Formula & Symmetry & Functional & Result \\
\hline
orthorhombic KGdF4 & - & r²SCAN & number of electrons in occupied 3p states per K atom 6.0; potassium 3p band centre (filled states only, valence band top at zero) -9.23 eV; number of electrons in occupied 5d states per Gd atom 0.9; gadolinium 5d band centre (filled states only, valence band top at zero) -2.24 eV; number of electrons in occupied 4f states per Gd atom 7.0; gadolinium 4f band centre (filled states only, valence band top at zero) -0.76 eV \\
Pd-Cu-In compound Pd8CuIn2 & C2/m & r²SCAN & number of electrons in occupied 5p states per In atom 1.9; occupied In 5p band centre relative to EF -3.80 eV \\